* Pt5SiP (space group P4/mmm): BLYP DOS near EF (about ±0.2 eV) 0.489 states/eV per atom
* Ga3Co2Mn (space group P4/mmm): r²SCAN DOS near EF (about ±0.2 eV) 0.400 states/eV per atom, electron spin polarization in an energy window around EF -23.35 %, maximum local spin moment 3.338 μB
* Al2TaHf3C2 (space group P3m1): HSE DOS near EF (about ±0.2 eV) 0.224 states/eV per atom
* RhMo3 (space group Pm-3n), lattice fixed to that of Nb3Rh: TM DOS near EF (about ±0.2 eV) 1.499 states/eV per atom
* Sn4Cu2In (space group R-3m), under biaxial strain of -1% in the (11-20) plane: r²SCAN DOS near EF (about ±0.2 eV) 0.359 states/eV per atom, energy difference ΔE with respect to the unstrained lattice 1.154 meV per atom, average in-plane stress (tensile positive) -0.816 GPa
* Mo7Ta (space group Im-3m): HSE DOS near EF (about ±0.2 eV) 0.416 states/eV per atom
* Mo2Nb (space group Fd-3m): r2SCAN+rVV10 DOS near EF (about ±0.2 eV) 1.128 states/eV per atom
* Mo2O2IBr3 (space group P1): PBEsol+SOC (remark: doubtful) DOS near EF (about ±0.2 eV) 0.477 states/eV per atom, maximum local spin moment 0.901 μB